[r2SCAN+rVV10] Tl3ScIn2Se6 (I4/mcm, No. 140), (110) facet (remark: may be polar): E_surf = 0.61 J m-2
[r²SCAN] Y2GeSi (P21/m, No. 11): incompressibility = 89 GPa
[r²SCAN] AgHfTi2Se6 (P-31m, No. 162): shear modulus = 23 GPa, tensile modulus = 60 GPa
[r²SCAN] Ga4Al12SiAs15 (I-43m, No. 217): mean atomic volume = 22.8 A^3/atom
[r2SCANh] vysotskite (PdS): calculated electronic band gap = 0.73 eV; vs measured: band gap = 1.6 eV
[r2SCAN+D4] CuTe2 (R-3m): magnetization M = 0.00 Bohr magnetons per atom
[r2SCAN+rVV10] KHC2O (P1, No. 1): mean atomic volume = 12.2 A^3/atom
[r²SCAN] CaAl2SiN4 (P21, No. 4): shear modulus = 90 GPa, tensile modulus = 230 GPa
[r²SCAN] Ir6ZnAl5 (Cmmm, No. 65): tensile modulus = 349 GPa
[r²SCAN] TiNb3Al8 (I4/mmm, No. 139): incompressibility = 133 GPa
[r²SCAN] YbPtInGa (Pnma): incompressibility = 81 GPa
[HSE] Mg4N2S (R-3m, No. 166): calculated minimum direct band gap = 1.66 eV
[r²SCAN] ScW2AlB4 (P63/mmc, No. 194): magnetization M = 0.00 Bohr magnetons per atom
[r2SCAN+rVV10] ZnTlGaSb2 (P4bm, No. 100), NSP calculation: mean atomic volume = 26.2 A^3/atom
[r2SCAN+rVV10] MgCdGe2N4 (Pc, No. 7): magnetization M = 0.00 Bohr magnetons per atom
[r²SCAN] Mg6Zr2C (R-3m, No. 166): E_form = -0.24 eV atom⁻¹